DFT (r2SCAN) run on PrCu2In (space group Fm-3m) (remark: 4f moments left out) finished: net magnetic moment = 0.00 μB per atom
DFT (r2SCAN) run on rhodium diarsenide (space group P21/c, #14) finished: net magnetic moment = 0.00 μB per atom
r2SCAN+rVV10 run on Mg3Te2S (space group Cc, #9) finished: net magnetic moment = 0.00 μB per atom
DFT (r2SCAN) run on Sr2Ru3O10 (space group C2, #5) finished: net magnetic moment = 0.00 μB per atom
DFT (r2SCAN) run on ErFeSi (space group P4/nmm, #129) (remark: 4f moments left out; the magnetic order is undecided) finished: net magnetic moment = 0.98 μB per atom
DFT (r2SCAN) run on SrPtCd (space group Pnma) finished: net magnetic moment = 0.00 μB per atom
r2SCAN+U run on CaCuF4 (space group I4/mcm) finished: net magnetic moment = 0.00 μB per atom
DFT (r2SCAN) run on infinite-layer NdNiO2 (remark: 4f moments left out) finished: net magnetic moment = 0.00 μB per atom
hybrid DFT (HSE06) run on La3Ga5O12 (space group Ia-3d) finished: net magnetic moment = 0.00 μB per atom
r2SCAN+U run on Ca2VO3 (space group Immm, #71) finished: net magnetic moment = 0.00 μB per atom
DFT (r2SCAN) run on lutetium disilicide (space group Cmcm, #63) finished: net magnetic moment = 0.00 μB per atom
DFT (r2SCAN) run on Li8CaCd4 (space group I4/mmm, #139) finished: net magnetic moment = 0.00 μB per atom